First-principles data

lanthanum scandium aluminum oxide (La2ScAlO6) (I4/m), biaxially strained by +2% in the (001) plane | r²SCAN | energy relative to the unstrained cell: 8.871 meV/atom | mean in-plane stress, positive in tension: 5.947 GPa
calcium bismuth arsenide (Ca4BiAs) (I4mm), at 2 GPa | PBEsol | change in volume: -4.838 %
TlInClBr (P4mm), under uniaxial strain of +2% in the [001] direction | PBE | computed band gap: 1.84 eV
titanium tungsten aluminum carbide (Ti3W3Al2C4) (P-3m1), biaxially strained by -0.75% in the (10-10) plane | PBE | volume: 12.3 Å³/atom
rubidium lithium manganese oxide (RbLiMn3O6) (C2) | r2SCAN+rVV10 | net moment: 0.45 μB/atom
InB5Al2N8 (I-4m2) | PET-OMat-S (machine-learned potential) | elastic constant C44: 129.1 GPa | Poisson's ratio (Hill average): 0.272 | Vickers hardness (empirical estimate): 19.66 GPa | longitudinal speed of sound in a polycrystal: 9.955 km/s | transverse speed of sound in a polycrystal: 5.572 km/s | elastic Debye temperature: 912.4 K
Ti2NbMoS8 (C2/m), -0.5% biaxial strain in the (100) plane | PBEsol | longest distance from Nb to its first shell of neighbours: 2.445 Å | strain normal to the (100) plane: 0.419 %
KLaHfTiO6 (F-43m), at 3 GPa | r²SCAN | volume: 12.6 Å³/atom